Computed values

We ran LDA on CaRhSi3 [I4mm] (on the lattice of CaRhGe3) and found that its DOS within ~0.2 eV of E_F is 0.385 states/eV per atom.